* B1 MgO, Ni_i center, charge state 0, defect concentration 1×10²⁰ cm⁻³, T = 300 K, within the RTA: r²SCAN + T-matrix and Boltzmann transport (remark: this method missed its lab check; rough, as an atom is too loosely held to be harmonic) phonon frequency at 50% thermal conductivity accumulation 6.7 THz, phonon mean-free-path threshold below which 50% of heat conduction occurs 19 nm
* 3C-SiC, Fe_Si center, charge state +1, 1 unpaired electron, free-carrier scattering neglected, defect concentration 1 × 10²⁰ cm⁻³, T = 300 K, RTA: HSE06 (partly with r²SCAN force constants) + T-matrix and Boltzmann transport (remark: the same calculation in r2SCAN missed its lab check on dopants that give free carriers; the defect's scattering is probably a little low; leaves out scattering by the defect's spin or reorientation; may not be converged in the phonon mesh; from a small supercell, whose images affect the defect strongly) phonon frequency at 50% thermal conductivity accumulation 3.0 THz, phonon mean-free-path threshold below which 50% of heat conduction occurs 1200 nm
* C [Fd-3m], Te on C's site, charge -1, 1 unpaired electron, Te relaxed off the site, no free-carrier scattering, 1e20 defects/cm³, 300 K, relaxation-time approximation: HSE06 (partly with r²SCAN force constants) + T-matrix and Boltzmann transport (remark: the same calculation in r2SCAN missed its lab check on dopants that give free carriers; leaves out scattering by the defect's spin or reorientation; from a small supercell, whose images affect the defect strongly) phonon frequency at 50% thermal conductivity accumulation 4.8 THz, phonon mean-free-path threshold below which 50% of heat conduction occurs 230 nm
* indium gallium zinc oxide (ZnInGaO₄) [R3m], boron-for-zinc substitution, modeled as ordered, q = +1 defects at 1E20/cm³, 300 K, single-mode relaxation-time approximation, no phonon scattering by electrons or holes: PBEsol (partly with r²SCAN force constants) + T-matrix and Boltzmann transport (remark: the same calculation in r2SCAN missed its lab check on dopants that give free carriers; the defect's scattering is probably a little low; the real, disordered material conducts heat much less well) phonon frequency at 50% thermal conductivity accumulation 1.3 THz, phonon mean-free-path threshold below which 50% of heat conduction occurs 280 nm
* wurtzite GaN, Na_Ga center, charge state -2, free-carrier scattering neglected, defect concentration 1 × 10²⁰ cm⁻³, T = 300 K, RTA: PBEsol (partly with r²SCAN force constants) + T-matrix and Boltzmann transport (remark: the same calculation in r2SCAN missed its lab check on dopants that give free carriers; the defect's scattering is probably a little low) phonon frequency at 50% thermal conductivity accumulation 2.3 THz, phonon mean-free-path threshold below which 50% of heat conduction occurs 510 nm
* zinc-blende AlP, Co_Al center, defect charge -1, spin moment 3 μB, concentration 1·10²⁰ cm⁻³, RTA solution at T = 300 K, neglecting scattering by free electrons and holes: r²SCAN + T-matrix and Boltzmann transport (remark: this method missed its lab check on dopants that give free carriers; the defect's scattering is probably a little low; leaves out scattering by the defect's spin or reorientation) phonon frequency at 50% thermal conductivity accumulation 2.5 THz, phonon mean-free-path threshold below which 50% of heat conduction occurs 230 nm
* diamond cubic Si [Fd-3m], Fe_i center, defect charge +1, spin moment 3 μB, concentration 1·10²⁰ cm⁻³, RTA solution at T = 300 K, neglecting scattering by free electrons and holes: r²SCAN + T-matrix and Boltzmann transport (remark: this method missed its lab check on dopants that give free carriers; leaves out scattering by the defect's spin or reorientation; rough, as its electronic state depends on the k-points) phonon frequency at 50% thermal conductivity accumulation 1.6 THz, phonon mean-free-path threshold below which 50% of heat conduction occurs 1400 nm
* zinc-blende InAs, vacancy on As's site, charge state +1, free-carrier scattering neglected, defect concentration 1 × 10²⁰ cm⁻³, T = 300 K, RTA: r²SCAN + T-matrix and Boltzmann transport (remark: this method missed its lab check on dopants that give free carriers; the defect's scattering is probably a little low; the host's gap nearly or wholly closes in this functional; a lower structure may have been missed; this charge state may not be the stable one) phonon frequency at 50% thermal conductivity accumulation 0.71 THz, phonon mean-free-path threshold below which 50% of heat conduction occurs 310 nm
* wurtzite AlN [P63mc], Mn_Al center, defect charge +2, spin moment 2 μB, concentration 1·10²⁰ cm⁻³, RTA solution at T = 300 K, neglecting scattering by free electrons and holes: HSE06 (partly with r²SCAN force constants) + T-matrix and Boltzmann transport (remark: the same calculation in r2SCAN missed its lab check on dopants that give free carriers; the defect's scattering is probably a little low; leaves out scattering by the defect's spin or reorientation) phonon frequency at 50% thermal conductivity accumulation 3.5 THz, phonon mean-free-path threshold below which 50% of heat conduction occurs 580 nm
* bixbyite In2O3 [Ia-3], Ca on In's site, C2-symmetric In site, charge -1, no free-carrier scattering, 1e20 defects/cm³, 300 K, relaxation-time approximation: HSE06 (partly with r²SCAN force constants) + T-matrix and Boltzmann transport (remark: the same calculation in r2SCAN missed its lab check on dopants that give free carriers; the defect's scattering is probably a little low) phonon frequency at 50% thermal conductivity accumulation 1.5 THz, phonon mean-free-path threshold below which 50% of heat conduction occurs 120 nm
* BN [F-43m], In on B's site, neutral, 1e20 defects/cm³, 300 K, relaxation-time approximation: HSE06 (partly with r²SCAN force constants) + T-matrix and Boltzmann transport (remark: the same calculation in r2SCAN missed its lab check; from a small supercell, whose images affect the defect strongly) phonon frequency at 50% thermal conductivity accumulation 12 THz, phonon mean-free-path threshold below which 50% of heat conduction occurs 91 nm
* zinc-blende GaP [F-43m], Mg_Ga center, charge state -1, free-carrier scattering neglected, defect concentration 1 × 10²⁰ cm⁻³, T = 300 K, RTA: PBEsol (partly with r²SCAN force constants) + T-matrix and Boltzmann transport (remark: the same calculation in r2SCAN missed its lab check on dopants that give free carriers; the defect's scattering is probably a little low) phonon frequency at 50% thermal conductivity accumulation 1.7 THz, phonon mean-free-path threshold below which 50% of heat conduction occurs 520 nm